Simulation summary

crystal	symmetry	case	method	remark	result
CdO4Zn3	I-42m	(1 0 0) facet, 11.7 Å thick	r²SCAN	-	ionization potential (IP) 6.54 eV
TiSn2S2Te2Se2	C2/m	-	rev-vdW-DF2	-	volume 26.0 A^3/atom
TiMoCu	P4/nmm	neutral Cu-on-Ti antisite, 24-atom cell	r²SCAN	-	maximum host-atom displacement 0.053 Å
TaN	P-62m	Na substituting for Ta (6-fold site), 1 in 18	r²SCAN-L	-	electronic density of states near the Fermi level (within about 0.4 eV) 0.174 states/eV per atom
IrSn	P-3m1	Si incorporated on the Sn sublattice (SiSn), 1 out of 18	PET-OMAD-S (machine-learned potential)	-	ΔE_sub -0.81 eV
Au2Nb	P6/mmm	Sn incorporated on the Nb sublattice (SnNb), 1 out of 9	r²SCAN	-	lattice parameter a 4.689 Å; lattice parameter c 2.756 Å; ⟨dNN⟩ (dopant site, 14-fold coordination) 3.030 Å; relative change in mean atomic volume 1.663 %
Heusler Co2GaMn	Fm-3m	(1 1 0) facet, 6.0 Å thick	PBEsol	-	net spin moment 1.12 Bohr magnetons per atom
AlGa6Sn	P4/mmm	-	PBEsol	doubtful	electronic density of states near the Fermi level (within about 0.4 eV) 0.477 states/eV per atom
LiO3	Imm2	(0 1 0) facet, 7.5 Å thick	HSE06	doubtful: it includes the strain energy of another functional's geometry	surface energy per unit area 0.42 J/m^2
Ga2Al6P6BiSb	Cm	-	SevenNet-l3i5 (machine-learned potential)	-	volume 23.1 A^3/atom
B2LaNRh2	I4/mmm	-	r²SCAN+SOC	-	electronic density of states near the Fermi level (within about 0.4 eV) 0.166 states/eV per atom
W5S7Se3	-	Te substituting for S (site 3 of 7) in a sheet, 1 in 14	HISS	-	calculated widest gap in the density of states around EF 2.377 eV; calculated energy of the lowest unoccupied state relative to the highest occupied state 2.377 eV